Calculated properties

r2SCAN+rVV10 run on bare θ-TaN(0001), ending in Ta, surface Ta atom (bonded to H and 3 N; level with the adsorbate-free surface's top heavy atom) beside reacted EtOH (split into C2H5O (on Ta) and H (on Ta)), surface coverage 1.12 nm⁻² (remark: the surface is metastable, as it has a lower form; other products may be lower) finished: r(Ta-H) = 1.84 Å, min. Ta-N bond distance = 2.22 Å, longest Ta–N bond length = 2.25 Å